compound & system & theory & remark & result \\
\hline
a-SiO₂ (4.1 OH/nm²) & reaction O-[C10H23Si]* + Ru(EtCp)2 → O-Ru(EtCp)* + [C10H23Si]EtCp (Ru(EtCp)2 = bis(ethylcyclopentadienyl)ruthenium) at a full inhibitor layer of (dimethylamino)dimethyl(octyl)silane (bound by SiMe2(nOct)(NMe2) + H* → SiC10H23* + C2H7N; 2.8 per nm²), less one molecule per cell,, 1.45 nm² surface unit cell & rev-vdW-DF2//r²SCAN+rVV10 & not checked against measurements; from a constrained structure, not a true saddle; one patch of a glass that a learned potential made; the reference layer relaxed to a lower form; the slab has a lower form & ETS relative to the separated reactants 4.71 eV; surface reaction barrier starting from the adsorbed state 5.53 eV \\
clean (111) surface of copper & bis(ethylcyclopentadienyl)ruthenium adsorbed on a full inhibitor layer of isopropanol (bound by iPrOH → C3H7O* + ½ H2; 3.4 per nm²), less one molecule per cell,, surface cell area 1.48 nm², p = 10 Pa & transition-state theory on optB88-vdW//r²SCAN+rVV10 & not checked against measurements; with estimated vibrations & log10(equilibrium coverage) of the molecularly adsorbed species at 250 °C, as a fraction of sites and with reactions neglected -4.2 \\
clean (0001) surface of ruthenium & (2,4-dimethylpentadienyl)(ethylcyclopentadienyl)ruthenium adsorbed on a full inhibitor layer of ethanol (bound by EtOH → C2H5O* + ½ H2; 5.7 per nm²), less one molecule per cell,, surface cell area 1.57 nm², p = 10 Pa & transition-state theory on optB88-vdW//r²SCAN+rVV10 & not checked against measurements; with estimated vibrations & log10(equilibrium coverage) of the molecularly adsorbed species at 250 °C, as a fraction of sites and with reactions neglected -8.3 \\
hydroxylated monoclinic HfO₂(1̄11) surface with 2.3 terminal and 2.3 bridging OH groups per nm² & reaction Hf(NEtMe)4 → Hf(NEtMe)3* + NEtMe* (with further changes of bonds; Hf(NEtMe)4 = tetrakis(ethylmethylamido)hafnium), surface cell area 1.31 nm², p = 10 Pa & transition-state theory on optB88-vdW//r²SCAN+rVV10 & r2SCAN+rVV10 missed its lab check on sticking probabilities; crowded by its periodic images; with estimated vibrations & lg(k/s⁻¹) for the reaction starting from the adsorbed state, 250 °C 6.1 \\